Calculated properties

crystal, space group, case, theory, remark, result
CeNiZn(10-10) surface, No. 189, 11.9 Å film, PBEsol, -, average nearest-neighbor distance 2.603 angstrom; film thickness measured between the outermost atomic centers 10.61 angstrom; smallest interatomic separation 2.477 angstrom
Au2Ag7(10-10) surface, No. 189, 20.6 Å film, HSE06, -, N(E) within ~0.2 eV of E_F 0.244 states/eV per atom
TaTiW4Re8, Amm2, -, r²SCAN, -, ΔH_f -0.02 eV atom⁻¹
CdI2-type nickel dioxide, -, "Cu substitutional on Ni (CuNi), 1 in 9", r2SCAN+D3(BJ)+SOC, -, cell spin magnetic moment 1 μ_B; maximum atom-resolved spin moment 0.489 μ_B; largest orbital moment magnitude on any atom 0.028 μ_B
Ti3Ir(110) surface, No. 225, 11.0 Å film, HSE06, -, E_vac − E_F 4.30 eV
ordered W0.5Mo0.5S1.5Se0.5, No. 26, "Sb substitutional on S (SbS) (site 3 of 3), 1 in 12", PBEsol, "doubtful: the moment doesn't fit the electron count, so bands are partly filled on this k-mesh", cell spin magnetic moment 0.573 μ_B; maximum atom-resolved spin moment 0.147 μ_B
Cs2Cd2SPo2, C2/m, "(010) surface, 9.4 Å film", PBEsol, -, E_surf 0.27 J/m2
Sr3YAu4Al4, No. 6, -, PBEsol, -, cell volume per atom 22.3 Å^3/atom
GaAl2P2Sb, No. 119, "In substitutional on Ga (InGa), 1 in 5", r2SCAN+D3(BJ), -, substitution energy E_sub 0.15 eV
MnCo4Ni4, -, "(100)-oriented slab, about 11 Å thick (on the ordered crystal's own axes), with Fe for the outermost Ni", PBEsol, -, calculated E_gap 0.00 eV
RhGaSe3, -, two-dimensional (2D) nanosheet, PBEsol, -, calculated maximum bandgap in the neighbourhood of the Fermi energy 0.785 eV; calculated E_gap (HOMO-LUMO) 0.785 eV
Cu6ZnGa, P-6m2, "neutral H interstitial, 24-atom cell, from the pure elements", AM05, doubtful: it includes the strain energy of another functional's geometry, defect formation energy 0.75 eV
Mn2InTaO6, No. 146, "neutral Ta-on-Mn antisite defect (TaMn) (6-fold site), 40-atom cell", PBEsol+DMFT, -, largest paramagnetic-state d-shell local moment at long times 4.831 μ_B; largest equal-time local magnetic moment of any d shell 4.849 μ_B
RuCo3Cu4Au, Imm2, -, PBEsol, -, cell volume per atom 12.0 Å^3/atom
Au5Cu2Ni2, No. 44, -, SevenNet-0 (machine-learned potential), -, aggregate shear-wave velocity V_S 1.103 km s⁻¹; Debye temperature from elastic constants 151.1 K
ordered InAs0.25Sb0.75, No. 121, "neutral Sb-on-As antisite defect (SbAs), 32-atom cell, from the pure elements", r²SCAN, -, defect formation energy 0.29 eV